DFT results

formula	case	theory	remark	result
(V_N + F) near the interface of polar-oriented Al₀.₂₅Ga₀.₇₅N with overlying Si₃N₄	a-Si₃N₄, 1.2 Å from interface 1 on metal-polar Al₀.₂₅Ga₀.₇₅N(0001)	TASK	one site in one model; a metastable level in HSE06; the same calculation in HSE06 missed its lab check	defect transition level (+2/+1) above EV of Al₀.₂₅Ga₀.₇₅N 2.59 eV; defect transition level (+1/0) above EV of Al₀.₂₅Ga₀.₇₅N 1.80 eV
an N dangling bond (backed by two Al and one Ga) with Se in place of the N near the interface of SiO2 on the polar faces of Al0.25Ga0.75N	1.0 Å into the Al0.25Ga0.75N from interface 2, the N face, (000-1), of Al0.25Ga0.75N against SiO2	DFT-HSE06	one site in one model; a metastable level; includes a wider rearrangement of the stack; its depth differs with its charge; this method missed its lab check	defect transition level (+2/+1) above EV of Al₀.₂₅Ga₀.₇₅N 0.59 eV